Computed values

Calculations on the fourth transition state in the aqueous cleavage of the Ge-Si bond of Ge(SiH3)F2-SiH3 (a cluster model of SiGe) by HF2⁻ (3 further explicit waters, etchant at 1 mol/L, associative path; at this point: Ge-Si breaks) with ωB97M-V/SMD//B3LYP-D4 yield a Wiberg bond index of the Ge–Si bond to the leaving group of 0.16, an IAO partial charge of the central Ge of 1.41 e and an IAO charge on the leaving Si of -0.26 e.

Calculations on an O atom (neighbours Ga at 1.81 Å (which has 4 O), Zn at 1.94 Å (5 O), Zn at 1.99 Å (3 O); 2.85 Å from the defect) at an O vacancy (charge 0; the missing O was bonded to 1 In, 1 Ga and 1 Zn; nearest metals In at 1.7 Å, Zn at 2.0 Å, Ga at 2.1 Å, Zn at 2.8 Å and Ga at 3.1 Å) in InGaZnO₄ (amorphous, quench rate = 3 K/ps) with LAK on r2SCAN geometries (remark: such values missed their lab check; a learned potential made the glass; it may ionize in a larger cell) yield a ¹⁷O NMR quadrupolar coupling parameter C_Q of 4.29 MHz and an EFG tensor asymmetry of 0.57.

Calculations on an isolated neutral Si–Ba atom pair (energetically lowest electronic state obtained) with scalar-relativistic r2SCAN yield an E(next) − E(lowest) for the electron configurations found at R = 0.25 Å of 0.12 eV, an E(next) − E(lowest) for the electron configurations found at R = 0.35 Å of 0.65 eV, an E(next) − E(lowest) for the electron configurations found at R = 0.5 Å of 0.15 eV, an E(next) − E(lowest) for the electron configurations found at R = 0.6 Å of 0.01 eV, an E(next) − E(lowest) for the electron configurations found at R = 0.7 Å of 0.53 eV and an E(next) − E(lowest) for the electron configurations found at R = 0.8 Å of 0.75 eV.

With RPBE//rev-vdW-DF2, we obtain for CH₂C(O)O* on Rh(211) (remark: the same calculation in rev-vdW-DF2 missed its lab check) a formation energy relative to CH₄(g), H₂O(g) and H₂(g) of 3.28 eV.